[DFT-r2SCAN] a-InGaZnO4, O atom (of those within 4 Å) whose 1s level changes most at an O vacancy (charge 0) (remark: such values missed their lab check; a learned potential made the glass; some sites may ionize in a larger cell; some sites include a lasting rearrangement of the glass): average absolute ¹⁷O quadrupole coupling constant C_Q for 64 sites = 3.59 MHz, min abs(C_Q) of ¹⁷O over 64 sites = 0.99 MHz, maximum magnitude of the ¹⁷O quadrupolar coupling constant C_Q over 64 sites = 6.41 MHz, 1σ spread in the magnitude of C_Q(¹⁷O) across 64 sites = 1.26 MHz, ¹⁷O C_Q magnitude (mean of the 3 sites with 2 Ga and 1 Zn neighbors) = 5.30 MHz, ¹⁷O C_Q magnitude (mean of the 6 sites with 1 Ga and 2 Zn neighbors) = 3.93 MHz